{"formula": "cell of 16 MgO formula units in the NaCl structure with 4 Zn substituting for Mg", "case": "one quasi-random cell, stress-free, space group Fmm2, pseudocubic axes a ≤ b ≤ c", "xc": "PBEsol on r2SCAN+rVV10 geometries", "remark": "not checked against measurements", "mean Born effective charge of Mg along a [e]": 2.00, "mean Born effective charge of Mg along b [e]": 2.02, "mean Born effective charge of Mg along c [e]": 2.02, "mean Born effective charge of Zn along a [e]": 2.27, "mean Born effective charge of Zn along b [e]": 2.17, "mean Born effective charge of Zn along c [e]": 2.17}